First-principles data

Crystal; Space group; Case; Functional; Remark; Result
orthorhombic lutetium yttrium aluminum oxide (LuYAl₂O₆); Imm2; -; r2SCAN; -; "volumetric mass density 6.859 g/cm3; mean distance to the closest neighbouring atom 1.949 Å; unit-cell parameter a 5.187 Å; cell parameter along the b axis 7.412 Å; c-axis lattice parameter 5.212 Å; average distance from the Lu site to its 12 nearest neighbors 2.623 Å"
tetragonal tin silicide (SnSi₁₁); P-4m2; +3% biaxial strain in the (001) plane; PBEsol; without LO-TO splitting; highest-frequency Γ mode without LO–TO splitting 466 cm⁻¹